Calculations on ScTi7 (#187) with DFT-PBEsol yield a longitudinal acoustic velocity (polycrystalline average) of 6.249 km/s, a transverse sound velocity vt of the polycrystalline aggregate of 3.376 km/s and a Debye temperature (elastic) of 433.1 K. With DFT-r2SCAN, we obtain for CaSc2Ni3 (#123) a softest optical mode frequency at q = 0 (negative if unstable) of 78.63 cm^-1.